MACE-MPA-0 (machine-learned potential) gives ordered FeS0.5Se0.5 (P-6m2, hexagonal) a lowest Γ-point phonon frequency excluding acoustic modes (imaginary reported as negative) of -69.79 cm⁻¹.